First-principles data

r²SCAN ΔSCF on r²SCAN+rVV10 geometries run on hydroxylated (0001) surface of hexagonal La2O3 with 10.0 OH groups per nm², surface O atom (bonded to 3 La, and to Si of the adsorbate; 0.1 Å below the adsorbate-free surface's top heavy atom) beside the adsorbed product of the step O-H* + SiMe3(NMe2) → O-SiMe3* + HNMe2, surface concentration Γ = 0.83 nm⁻² (remark: its lab check passed, but had no case like this; one of several forms of this termination; the surface is metastable, as it has a lower form; the product may have lower forms; a little less sure, as it converged slowly) finished: O 1s binding energy (referenced to the vacuum level of the adsorbate-free surface, calibrated to one measured line) = 533.88 eV
ωB97M-V//ωB97X-D3(BJ) run on gas-phase ion-pair process e⁻ + Be(OH)2 → Be(OH)⁺ + OH⁻ + e⁻ (remark: not checked against measurements) finished: minimum energy thermochemically required for the reaction at 0 K = 12.33 eV
transition-state theory on optB88-vdW//r²SCAN+rVV10 run on disordered RuO2 layer on Ru(0001), with 3.8 OH per nm² (a model of ruthenium's native oxide), reaction H2 → H* + H*, 1.57 nm² cell, gas at 10 Pa (remark: r2SCAN+rVV10 missed its lab check on barriers; its electronic state is in doubt; one patch of a glass that a learned potential made; the product can fall back, so it assumes a further step that takes 1 s; with estimated vibrations) finished: log10(net TOF / s⁻¹) at 150 °C, without competing reactions = -6.1, log10(net TOF / s⁻¹) at 250 °C, without competing reactions = -7.2, log10(net TOF / s⁻¹) at 350 °C, without competing reactions = -8.0, log10(net TOF / s⁻¹) at 450 °C, without competing reactions = -8.6
r²SCAN+rVV10 run on ZrO2 (polar orthorhombic Pca2₁) doped with Y on 18.8% of the cation sublattice and charge-balanced by vacancies on 4.69% of O sites, fully relaxed, one Zr26Y6O61 special quasirandom structure (SQS), single-domain, x_1 along the long axis and x_3 along P, with P referenced to fluorite (remark: not checked against measurements; the polar phase is strongly distorted; a more distorted form of the stress-free polar phase is lower) finished: stress-form piezoelectric constant (e33) = -0.05 C/m², stress-form piezoelectric constant (e31) = 0.98 C/m², stress-form piezoelectric constant (e32) = -0.23 C/m², stress-form piezoelectric constant (e15) = 0.23 C/m², stress-form piezoelectric constant (e24) = 0.83 C/m²